Simulation summary

According to r²SCAN, aluminum arsenide in #216 (under uniaxial strain perpendicular to (110), in-plane lattice parameters fixed) has an in-plane normal stress (along [001], at the highest stress, positive in tension) of 6.32 GPa, an in-plane normal stress (perpendicular to [001] in the plane, at the highest stress, positive in tension) of 2.70 GPa, a shortest Al-As distance (among the unstrained crystal's neighbours, at the highest stress) of 2.49 Å and a longest Al-As distance (among the unstrained crystal's neighbours, at the highest stress) of 2.89 Å.